First-principles data

crystal, symmetry, theory, mean atomic volume [Å^3/atom]
Co₈Al₃C, "P422, tetragonal", GGA-PBEsol, 10.9
Zn₆MgS₆Se, "R3m, rhombohedral", Hartree-Fock, 22.5